crystal & space group & case & functional & remark & result \\
\hline
Nb3Au & Pm-3n & - & r2SCAN meta-GGA & - & DOS within ~0.4 eV of E$_F$ 1.153 states/eV per atom \\
L12 Ni3Fe & Pm-3m & (311) surface, 6.3 Å film & HSE06 hybrid DFT & doubtful: the run may have ended in a false, metastable or unconverged electronic or spin state & DOS within ~0.2 eV of E$_F$ 0.228 states/eV per atom; spin polarization ratio near the Fermi energy -12.69 %; largest local spin magnetic moment μ$_{spin}$ 3.487 μ_B \\
monoclinic Cd$_5$STe$_4$ & #8 & P dopant on a Te site (site 4 of 4), 1 in 12 & HSE06 hybrid DFT & doubtful: it includes the strain energy of another functional's geometry & energy of substitution 2.18 eV \\
Y2InAlN4 & Pm & neutral Al vacancy, 32-atom cell & DFT-LDA & - & total magnetic moment per cell 3 μ_B; largest local spin magnetic moment μ$_{spin}$ 0.436 μ_B \\
GeTe & P3m1 & sheet, 2 layers & HSE03+SOC & - & calculated minimum vertical band gap 1.752 eV \\
CdHgSSe & P3m1 & (11-20) surface, 4.2 Å film & HSE06 hybrid DFT & - & IP 6.35 eV \\
Mo3Ru5 & P-6m2 & (11-20) surface, 4.1 Å film & HISS & - & calculated VBM–CBM gap 0.00 eV \\
CaCu$_9$Cd$_2$ & - & thin film exposing the (100) face, about 8 Å thick, with Hg for the outermost Cd & DFT-LDA & - & WF 4.44 eV \\